Computed values

[HSE] Ba4MgZnBi4 (I222): energy of mixing from Ba2MgBi2 and Ba2ZnBi2 in the Ibam structure = 3.748 meV/atom